Simulation summary

Q: What does r²SCAN+rVV10 give for the etch step (*N)SiF3 + H2O(g) → *NH + SiF3(OH)(g) (H2O breaking the last Si-N back bond; once the site has reacted with 2 HF) on amorphous Si3N4 with NH2 and NH surface densities of 4.3 and 4.3 nm⁻² (Si site with initial Si-F bond lengths of 1.57, 1.58 and 1.59 Å and Si-N of 1.68 Å, cleavage of the 1.68 Å bond, 1.16 nm² surface cell) (remark: its edge-sharing tetrahedra may be unusually reactive; one patch of a glass that a learned potential made; one site of one small amorphous model; the reference surface relaxed to a lower form; the surface is metastable, as it has a lower form)?
A: The r(N–H) (newly formed bond, product) is 1.03 Å.